First-principles data

RbBiIn2I6 (R3) by r2SCAN → mean atomic volume 49.0 Å^3/atom